Computed values

Crystal; Symmetry; Theory; Remark; Result
Al2NP; Pmc21; PET-MAD-S 1.6+D3(BJ) (machine-learned potential); -; "shear modulus (Hill average) 73.31 GPa; Young's modulus (Hill average) 186.3 GPa; Poisson's ratio (Hill average) 0.270; Vickers hardness (empirical estimate) 11.07 GPa; longitudinal speed of sound in a polycrystal 9.108 km/s; transverse speed of sound in a polycrystal 5.110 km/s"
In3BiTa4O16; P1; GGA-PBEsol; -; "shear modulus (Hill average) 61.50 GPa; Young's modulus (Hill average) 162.6 GPa; highest zone-centre vibration of the computed cell 849.0 cm⁻¹; Poisson's ratio (Hill average) 0.322; longitudinal speed of sound in a polycrystal 5.235 km/s; transverse speed of sound in a polycrystal 2.685 km/s"
Er4Au3Li; P4/mmm; PET-OMat-S (machine-learned potential); not the ground state; "shear modulus (Hill average) 25.86 GPa; Young's modulus (Hill average) 67.89 GPa; elastic constant C11 99.26 GPa; elastic constant C12 51.56 GPa; elastic constant C13 44.85 GPa; elastic constant C33 71.84 GPa"
Ca4GeSe5; I4; PET-OMAD-S (machine-learned potential); -; "shear modulus (Hill average) 30.87 GPa; Young's modulus (Hill average) 76.14 GPa; elastic constant C11 107.0 GPa; elastic constant C12 24.56 GPa; elastic constant C13 14.20 GPa; elastic constant C33 108.6 GPa"
Rh2PtCu3; Amm2; PET-MAD-S 1.6 (machine-learned potential); -; "shear modulus (Hill average) 77.72 GPa; Young's modulus (Hill average) 204.8 GPa; Poisson's ratio (Hill average) 0.318; longitudinal speed of sound in a polycrystal 4.816 km/s; transverse speed of sound in a polycrystal 2.489 km/s; elastic Debye temperature 352.4 K"
Rb2SrMgBi2; P-4m2; GGA-PBEsol; -; "shear modulus (Hill average) 9.45 GPa; Young's modulus (Hill average) 24.08 GPa; elastic constant C11 34.37 GPa; elastic constant C12 9.84 GPa; elastic constant C13 10.97 GPa"
MgSnZn2Te4; C2/m; PET-MAD-S 1.6 (machine-learned potential); -; "shear modulus (Hill average) 25.59 GPa; Young's modulus (Hill average) 65.64 GPa; Poisson's ratio (Hill average) 0.282; longitudinal speed of sound in a polycrystal 3.689 km/s; transverse speed of sound in a polycrystal 2.031 km/s; elastic Debye temperature 226.8 K"
K2LiAgThO4; Cm; GGA-PBEsol; -; "shear modulus (Hill average) 16.89 GPa; Young's modulus (Hill average) 45.19 GPa; Poisson's ratio (Hill average) 0.338; longitudinal speed of sound in a polycrystal 3.548 km/s; transverse speed of sound in a polycrystal 1.756 km/s"
PtAu2Al; I-4m2; EAM (force field); doubtful: the cell is unstable against strain in DFT; "shear modulus (Hill average) 33.97 GPa; Young's modulus (Hill average) 95.48 GPa; elastic constant C11 207.2 GPa; elastic constant C12 159.6 GPa; elastic constant C13 152.9 GPa; elastic constant C33 180.9 GPa"
MgHfNiZn; F-43m; PET-OMat-S (machine-learned potential); -; "shear modulus (Hill average) 46.11 GPa; Young's modulus (Hill average) 120.6 GPa; elastic constant C11 144.5 GPa; elastic constant C12 84.77 GPa; elastic constant C44 61.69 GPa; Poisson's ratio (Hill average) 0.308"
PtNiGa; P63/mmc; GGA-PBEsol; -; "shear modulus (Hill average) 75.10 GPa; Young's modulus (Hill average) 201.9 GPa; elastic constant C11 338.8 GPa; elastic constant C12 188.5 GPa; elastic constant C13 125.0 GPa; elastic constant C33 386.1 GPa"
AlCdInO4; R3m; MACE-MPA-0 (machine-learned potential); -; "shear modulus (Hill average) 42.13 GPa; Young's modulus (Hill average) 115.1 GPa; elastic constant C11 198.5 GPa; elastic constant C12 103.5 GPa; elastic constant C13 107.8 GPa; elastic constant C33 273.0 GPa"
MgSnF6; Fm-3m; PET-MAD-S 1.6 (machine-learned potential); -; "shear modulus (Hill average) 40.32 GPa; Young's modulus (Hill average) 103.7 GPa; elastic constant C11 197.1 GPa; elastic constant C12 22.60 GPa; elastic constant C44 22.64 GPa; Poisson's ratio (Hill average) 0.286"
HfIrGe; P-6m2; MACE-MPA-0 (machine-learned potential); -; "shear modulus (Hill average) 60.30 GPa; Young's modulus (Hill average) 162.4 GPa; elastic constant C11 339.5 GPa; elastic constant C12 223.6 GPa; elastic constant C13 90.92 GPa; elastic constant C33 208.3 GPa"
ordered Sn0.5Si0.5PbO4; Immm; SevenNet-l3i5 (machine-learned potential); doubtful: the cell is unstable against strain in DFT; "shear modulus (Hill average) 56.35 GPa; Young's modulus (Hill average) 149.8 GPa; Poisson's ratio (Hill average) 0.329; longitudinal speed of sound in a polycrystal 5.362 km/s; transverse speed of sound in a polycrystal 2.708 km/s; elastic Debye temperature 390.4 K"
Sr2AuP; R-3m; PBEsol+D3; doubtful: it relaxed to a cell whose proportions differ from the given one's by over 8%; "shear modulus (Hill average) 14.66 GPa; Young's modulus (Hill average) 37.36 GPa; elastic constant C11 76.20 GPa; elastic constant C12 20.81 GPa; elastic constant C13 34.17 GPa"
Mn2Bi; P4/nmm; PET-OMat-S (machine-learned potential); not the ground state; "shear modulus (Hill average) 25.07 GPa; Young's modulus (Hill average) 65.20 GPa; elastic constant C11 84.13 GPa; elastic constant C12 59.02 GPa; elastic constant C13 32.89 GPa; elastic constant C33 78.06 GPa"
Ga2Al2P3N; R3m; PET-OMat-S (machine-learned potential); -; "shear modulus (Hill average) 47.52 GPa; Young's modulus (Hill average) 120.9 GPa; elastic constant C11 150.1 GPa; elastic constant C12 59.33 GPa; elastic constant C13 45.16 GPa; elastic constant C33 199.0 GPa"
HfNi2Si2; Fmmm; PET-OMAD-S (machine-learned potential); -; "shear modulus (Hill average) 68.73 GPa; Young's modulus (Hill average) 182.4 GPa; highest zone-centre vibration of the computed cell 523.2 cm⁻¹; Poisson's ratio (Hill average) 0.327; longitudinal speed of sound in a polycrystal 5.504 km/s; transverse speed of sound in a polycrystal 2.792 km/s"
Ba2SrNiO4; C2/c; PET-OMat-S (machine-learned potential); -; "shear modulus (Hill average) 31.50 GPa; Young's modulus (Hill average) 82.55 GPa; highest zone-centre vibration of the computed cell 585.2 cm⁻¹; energy of mixing from Ba3NiO4 and Sr3NiO4 in the R-3c structure 18.89 meV/atom; Poisson's ratio (Hill average) 0.310; longitudinal speed of sound in a polycrystal 4.546 km/s"
ordered Cd0.4Zn0.6Te; I-4m2; MACE-MPA-0 (machine-learned potential); -; "shear modulus (Hill average) 15.85 GPa; Young's modulus (Hill average) 42.08 GPa; elastic constant C11 67.04 GPa; elastic constant C12 18.45 GPa; elastic constant C13 34.72 GPa; elastic constant C33 55.62 GPa"
half-Heusler ZrPtSn; -; r²SCAN; -; "shear modulus (Hill average) 70.37 GPa; Young's modulus (Hill average) 182.0 GPa; elastic constant C11 228.2 GPa; elastic constant C12 105.9 GPa; elastic constant C44 77.31 GPa"
Y2LaNi; P4mm; PET-OMat-S (machine-learned potential); -; "shear modulus (Hill average) 15.41 GPa; Young's modulus (Hill average) 41.30 GPa; elastic constant C11 78.28 GPa; elastic constant C12 27.50 GPa; elastic constant C13 32.04 GPa; elastic constant C33 53.09 GPa"
HfSeH2; R3m; GGA-PBEsol; -; "shear modulus (Hill average) 78.14 GPa; Young's modulus (Hill average) 191.8 GPa; elastic constant C11 248.5 GPa; elastic constant C12 68.59 GPa; elastic constant C13 40.14 GPa; elastic constant C33 261.9 GPa"
BaAgSb; P-6m2; PET-OMAD-S (machine-learned potential); -; "shear modulus (Hill average) 23.50 GPa; Young's modulus (Hill average) 59.30 GPa; elastic constant C11 95.43 GPa; elastic constant C12 35.13 GPa; elastic constant C13 19.02 GPa; elastic constant C33 55.28 GPa"
Hg2Zn2S3Te; P3m1; PET-OMAD-S (machine-learned potential); -; "shear modulus (Hill average) 17.34 GPa; Young's modulus (Hill average) 47.10 GPa; elastic constant C11 70.75 GPa; elastic constant C12 43.68 GPa; elastic constant C13 40.71 GPa; elastic constant C33 117.1 GPa"
ordered TiAsTe0.25Se0.75; C2; PET-MAD-S 1.6 (machine-learned potential); -; "shear modulus (Hill average) 60.89 GPa; Young's modulus (Hill average) 149.9 GPa; highest zone-centre vibration of the computed cell 306.9 cm⁻¹; energy of mixing from TiAsTe and TiAsSe in the Immm structure 11.56 meV/atom; Poisson's ratio (Hill average) 0.231; longitudinal speed of sound in a polycrystal 5.257 km/s"
LaHf2Al4; I4/mmm; MACE-MPA-0 (machine-learned potential); -; "shear modulus (Hill average) 28.09 GPa; Young's modulus (Hill average) 75.81 GPa; elastic constant C11 142.6 GPa; elastic constant C12 57.91 GPa; elastic constant C13 56.15 GPa; elastic constant C33 129.7 GPa"
CaZnO2; P4/mmm; GGA-PBEsol; -; "shear modulus (Hill average) 79.39 GPa; Young's modulus (Hill average) 200.0 GPa; highest zone-centre vibration of the computed cell 504.9 cm⁻¹; Poisson's ratio (Hill average) 0.259; longitudinal speed of sound in a polycrystal 7.091 km/s; transverse speed of sound in a polycrystal 4.042 km/s"
BaAg2Ga3; P6/mmm; GGA-PBEsol; -; "shear modulus (Hill average) 32.24 GPa; Young's modulus (Hill average) 83.17 GPa; elastic constant C11 97.78 GPa; elastic constant C12 48.24 GPa; elastic constant C13 41.69 GPa; elastic constant C33 140.1 GPa"
GaAl6As5Sb2; R3m; PET-MAD-S 1.6 (machine-learned potential); -; "shear modulus (Hill average) 35.60 GPa; Young's modulus (Hill average) 89.59 GPa; elastic constant C11 113.7 GPa; elastic constant C12 37.95 GPa; elastic constant C13 31.19 GPa; elastic constant C33 128.0 GPa"
Zr2TaRh; P4/mmm; PET-OMat-S (machine-learned potential); -; "shear modulus (Hill average) 34.25 GPa; Young's modulus (Hill average) 95.24 GPa; elastic constant C11 175.7 GPa; elastic constant C12 160.6 GPa; elastic constant C13 115.9 GPa; elastic constant C33 177.1 GPa"